## Pb2SnGeCl8 (space group P2/m)
PBEsol0 results
remark: doubtful: it includes the strain energy of another functional's geometry
energy of mixing from PbSnCl4 and PbGeCl4 in the R-3m structure: 2.612 meV/atom